- ZnSnO3 in non-crystalline form, reaction Sn-O + NH3 → Sn-NH2 + H-O of one molecule with one Sn-O bond, at a representative 2.06 Å Sn–O bond, with the attacked Sn coordinated by 6 O, and the leaving O by 2 Zn and 2 Sn at 91°, 98° and 104° to that bond: rev-vdW-DF2 on r²SCAN+rVV10 geometries (remark: not checked against measurements; a learned potential made the glass; other bonds change too; the search is unsure in glasses with a metal; includes a lasting rearrangement of the glass) energy of the molecule beside the bond before it reacts (relative to the free gas and the empty glass) 1.75 eV
- amorphous As2Se3, reaction As-Se + NH3 → As-NH2 + H-Se of one molecule with one As-Se bond, at one 2.43 Å bond picked for a low transition state and for a low product, with the attacked As bonded to 3 Se, and the leaving Se to 2 As at an angle of 91° to the bond: PBE0-D3(BJ) on r²SCAN+rVV10 geometries (remark: not checked against measurements; a learned potential made the glass) energy of the molecule beside the bond before it reacts (relative to the free gas and the empty glass) -0.31 eV
- Si32P4O74 model of phosphosilicate glass with one phosphorus atom per eight silicon atoms, reaction Si-O + CH3OH → Si-OCH3 + H-O of one molecule with one Si-O bond, site selected as typical, Si–O distance 1.61 Å, first shell of 4 O for the attacked Si and 2 Si for the leaving O, Si–O–Si = 162°: rev-vdW-DF2 on r²SCAN+rVV10 geometries (remark: not checked against measurements; the glass is a bond-switching model) energy of the molecule beside the bond before it reacts (relative to the free gas and the empty glass) -0.42 eV
- a-SiOCN (11 at.% H, Si40O40N18C10H14 supercell), reaction Si-N + HBr → Si-Br + H-N of one molecule with one Si-N bond, one representative 1.73 Å bond, attacked Si coordinated by 3 O and 1 N, leaving N by 3 Si at 115° and 122° to that bond: PBE0-D3(BJ) on r²SCAN+rVV10 geometries (remark: not checked against measurements; the glass is a bond-switching model) energy of the molecule beside the bond before it reacts (relative to the free gas and the empty glass) -0.51 eV